Simulation summary

## a regular Si-Si bond with added H and OH near the interface of SiO2 on Si0.5Ge0.5(001) strained to Si, 1.6 Å into the Si0.5Ge0.5 from interface 1
r2SCAN results
remark: one site in one model; one charge is only metastable; a lower structure may be missing; its depth differs with its charge; the same calculation in HSE06 missed its lab check
Fermi level position above the Si0.5Ge0.5 VBM where the stable charge state changes between +2 and 0: -0.76 eV